First-principles data

crystal	case	functional	remark	result
amorphous Ga-Zn oxide (Ga:Zn = 2:1)	O atom (bonded to 2 Ga and 2 Zn; 3.51 Å from the defect) at an O vacancy with one H 3.0 Å away (charge -1; as H on metal; the missing O was bonded to 2 Ga and 2 Zn; the metals nearest to the vacant site are Ga at 1.1 Å, Ga at 1.7 Å, Zn at 2.5 Å, Ga at 3.2 Å and Zn at 3.4 Å)	LAK on r2SCAN geometries	such values missed their lab check; a learned potential made the glass; metals trap two of the electrons; includes a lasting rearrangement of the glass; the sign means little, as η is near 1	¹⁷O quadrupolar coupling constant C_Q -2.23 MHz
a-InZnO (In:Zn = 2:1)	O atom (bonded to 3 In and 1 Zn; to 4 In without the defect; 2.92 Å from the defect) at an O vacancy holding two H (charge 0; as two H on metals; the missing O was bonded to 4 In; nearest metals In at 1.9 Å, In at 2.1 Å, In at 2.4 Å, In at 2.6 Å and In at 3.4 Å)	r²SCAN	such values missed their lab check; a learned potential made the glass	¹⁷O quadrupolar coupling constant C_Q -2.46 MHz; asymmetry ηQ of the quadrupole coupling tensor 0.25
a-InGaO (In:Ga = 2:1)	O atom (bonded to 1 In and 2 Ga; to 2 In and 2 Ga without the defect; 2.74 Å from the defect) at interstitial H (charge -1; as H on metal; nearest metals In at 1.8 Å, In at 2.0 Å, Ga at 2.4 Å, Ga at 3.3 Å and Ga at 3.6 Å)	LAK on r2SCAN geometries	such values missed their lab check; a learned potential made the glass; usually not the lowest form at this charge	¹⁷O quadrupolar coupling constant C_Q 4.99 MHz
amorphous InGaZnO_x (In/Ga/Zn molar ratio 10/1/1)	O atom (bonded to 3 In at 2.02 to 2.19 Å), no defects, quench #5	r²SCAN	such values missed their lab check; a learned potential made the glass	¹⁷O quadrupolar coupling constant C_Q 4.85 MHz; asymmetry ηQ of the quadrupole coupling tensor 0.40
amorphous InGaZnO_x (In/Ga/Zn molar ratio 2/1/3)	O atom (bonded to 2 In and 1 Zn at 1.94 to 2.17 Å), no defects, quench #4	HSE06 on r2SCAN geometries	such values missed their lab check; a learned potential made the glass	¹⁷O quadrupolar coupling constant C_Q 3.43 MHz
a-GaZnO (Ga:Zn = 5:1)	O atom (bonded to 2 Ga and 1 Zn at 1.78 to 2.11 Å), no defects, quench #4	HSE06 on r2SCAN geometries	such values missed their lab check; a learned potential made the glass	¹⁷O quadrupolar coupling constant C_Q -4.95 MHz
a-GaZnO (Ga:Zn = 1:1)	O atom (bonded to 1 Ga and 2 Zn; 2.85 Å from the defect) at an O vacancy holding two H (charge +2; as one H on metal and a hydroxyl; the missing O was bonded to 2 Ga and 1 Zn; nearest metals Ga at 1.7 Å, Ga at 1.9 Å, Zn at 2.3 Å, Zn at 2.7 Å and Ga at 3.4 Å)	HSE06 on r2SCAN geometries	such values missed their lab check; a learned potential made the glass	¹⁷O quadrupolar coupling constant C_Q -4.42 MHz
amorphous InGaZnO_x (In/Ga/Zn molar ratio 2/3/1)	O atom (bonded to 2 In and 1 Zn; 2.64 Å from the defect) at interstitial H (charge -1; as H on metal; nearest metals In at 1.8 Å, In at 2.1 Å, Ga at 2.7 Å, Ga at 2.8 Å and In at 3.2 Å)	LAK on r2SCAN geometries	such values missed their lab check; a learned potential made the glass; the structure isn't a minimum in HSE06; usually not the lowest form at this charge; includes a lasting rearrangement of the glass	¹⁷O quadrupolar coupling constant C_Q 4.25 MHz
amorphous In-Zn oxide (In:Zn = 1:3)	O atom (bonded to 3 In; 2.75 Å from the defect) at interstitial H (charge +1; as a hydroxyl; nearest metals Zn at 2.3 Å, In at 2.5 Å, In at 2.5 Å, In at 2.7 Å and In at 2.8 Å)	r²SCAN	such values missed their lab check; a learned potential made the glass	¹⁷O quadrupolar coupling constant C_Q 4.72 MHz; asymmetry ηQ of the quadrupole coupling tensor 0.80
a-InZnO (In:Zn = 1:2)	O atom (bonded to 1 In and 3 Zn; 2.84 Å from the defect) at interstitial H (charge -1; as H on metal; nearest metals Zn at 1.6 Å, Zn at 1.7 Å, Zn at 3.2 Å, Zn at 3.2 Å and Zn at 3.2 Å)	r²SCAN	such values missed their lab check; a learned potential made the glass; usually not the lowest form at this charge	¹⁷O quadrupolar coupling constant C_Q -2.32 MHz; asymmetry ηQ of the quadrupole coupling tensor 0.68
a-InGaO (In:Ga = 1:1)	O atom (bonded to 3 Ga; 2.47 Å from the defect) at an O vacancy with one H 2.1 Å away (charge -1; as H on metal; the missing O was bonded to 3 Ga; the metals nearest to the vacant site are Ga at 1.7 Å, In at 1.7 Å, Ga at 2.7 Å, Ga at 3.3 Å and Ga at 3.4 Å)	HSE06 on r2SCAN geometries	such values missed their lab check; a learned potential made the glass; metals trap two of the electrons, and in HSE06 such forms are almost never as stable as charge +1; includes a lasting rearrangement of the glass	¹⁷O quadrupolar coupling constant C_Q 6.48 MHz
amorphous InGaZnO_x (In/Ga/Zn molar ratio 1/1/2)	O atom (bonded to 1 Ga and 2 Zn; 3.30 Å from the defect) at interstitial H (charge -1; as H on metal; nearest metals Ga at 1.7 Å, Zn at 2.2 Å, In at 2.2 Å, Zn at 2.8 Å and In at 3.1 Å)	r²SCAN	such values missed their lab check; a learned potential made the glass; usually not the lowest form at this charge	¹⁷O quadrupolar coupling constant C_Q 4.37 MHz; asymmetry ηQ of the quadrupole coupling tensor 0.44
amorphous Ga-Zn oxide (Ga:Zn = 1:2)	O atom (bonded to 1 Ga and 3 Zn; 3.08 Å from the defect) at an O vacancy holding one H (charge +1; as H on metal; the missing O was bonded to 4 Zn; nearest metals Zn at 1.7 Å, Zn at 2.0 Å, Zn at 2.2 Å, Zn at 2.7 Å and Zn at 3.2 Å)	LAK on r2SCAN geometries	such values missed their lab check; a learned potential made the glass	¹⁷O quadrupolar coupling constant C_Q 1.74 MHz
amorphous InGaZnO_x (In/Ga/Zn molar ratio 2/1/2)	O atom (bonded to 1 In, 1 Ga and 2 Zn; 3.70 Å from the defect) at an O vacancy (charge +2; the missing O was bonded to 2 In and 1 Zn; nearest metals In at 2.2 Å, In at 2.3 Å, Zn at 2.5 Å, Zn at 2.9 Å and Ga at 3.5 Å)	HSE06 on r2SCAN geometries	such values missed their lab check; a learned potential made the glass	¹⁷O quadrupolar coupling constant C_Q -1.21 MHz
amorphous InGaZnO_x (In/Ga/Zn molar ratio 1/2/1)	O atom (bonded to 4 In; 2.79 Å from the defect) at an O vacancy holding one H (charge +1; as H on metal; the missing O was bonded to 2 In, 1 Ga and 1 Zn; nearest metals Zn at 2.0 Å, In at 2.2 Å, In at 2.3 Å, Ga at 2.5 Å and In at 3.3 Å)	r²SCAN	such values missed their lab check; a learned potential made the glass	¹⁷O quadrupolar coupling constant C_Q -1.68 MHz; asymmetry ηQ of the quadrupole coupling tensor 0.03
amorphous InGaZnO_x (In/Ga/Zn molar ratio 3/2/1)	O atom (bonded to 2 In and 1 Zn; 3.01 Å from the defect) at an O vacancy (charge 0; the missing O was bonded to 3 In; nearest metals In at 1.9 Å, In at 1.9 Å, In at 2.5 Å, In at 3.0 Å and Ga at 3.4 Å)	LAK on r2SCAN geometries	such values missed their lab check; a learned potential made the glass	¹⁷O quadrupolar coupling constant C_Q 4.00 MHz
a-InGaO (In:Ga = 1:5)	O atom (bonded to 3 Ga; 1.90 Å from the defect) at interstitial H (charge -1; as a hydroxyl; nearest metals Ga at 2.3 Å, Ga at 2.5 Å, Ga at 2.6 Å, Ga at 2.7 Å and Ga at 2.9 Å)	HSE06 on r2SCAN geometries	such values missed their lab check; a learned potential made the glass; metals trap two of the electrons, and in HSE06 such forms are almost never as stable as charge +1; includes a lasting rearrangement of the glass	¹⁷O quadrupolar coupling constant C_Q 4.39 MHz
non-crystalline Ga2O3	O atom (bonded to 3 Ga at 1.85 to 1.90 Å), no defects, quench #8	HSE06 on r2SCAN geometries	such values missed their lab check; a learned potential made the glass	¹⁷O quadrupolar coupling constant C_Q 6.24 MHz
amorphous In-Zn oxide (In:Zn = 1:1)	O atom (bonded to 1 In and 3 Zn at 1.90 to 2.14 Å), defect-free, quenched sample 6	r²SCAN	such values missed their lab check; a learned potential made the glass	¹⁷O quadrupolar coupling constant C_Q -1.68 MHz; asymmetry ηQ of the quadrupole coupling tensor 0.41
amorphous In-Ga-Zn oxide (In:Ga:Zn = 1:3:6)	O atom (bonded to 1 Ga and 3 Zn; 3.65 Å from the defect) at interstitial H (charge +1; as a hydroxyl; nearest metals Ga at 2.4 Å, Ga at 2.5 Å, Zn at 2.8 Å, In at 3.4 Å and Zn at 3.5 Å)	r²SCAN	such values missed their lab check; a learned potential made the glass	¹⁷O quadrupolar coupling constant C_Q -2.93 MHz; asymmetry ηQ of the quadrupole coupling tensor 0.36
amorphous InGaZnO_x (In/Ga/Zn molar ratio 2/1/1)	O atom (bonded to 2 In and 1 Ga; to 3 In and 1 Ga without the defect; 2.42 Å from the defect) at an O vacancy holding two H (charge 0; as two H on metals; the missing O was bonded to 1 In, 2 Ga and 1 Zn; nearest metals Ga at 1.7 Å, Zn at 1.8 Å, In at 2.2 Å, Ga at 3.1 Å and In at 3.7 Å)	r²SCAN	such values missed their lab check; a learned potential made the glass	¹⁷O quadrupolar coupling constant C_Q 6.07 MHz; asymmetry ηQ of the quadrupole coupling tensor 0.40
a-InZnO (In:Zn = 1:5)	O atom (bonded to 2 In and 2 Zn; 3.83 Å from the defect) at an O vacancy holding one H (charge -1; as H on metal; the missing O was bonded to 4 Zn; nearest metals Zn at 1.7 Å, Zn at 1.8 Å, Zn at 1.9 Å, Zn at 2.1 Å and Zn at 3.2 Å)	LAK on r2SCAN geometries	such values missed their lab check; a learned potential made the glass; it may ionize in a larger cell; metals trap two of the electrons, and in HSE06 such forms are almost never as stable as charge +1	¹⁷O quadrupolar coupling constant C_Q 2.42 MHz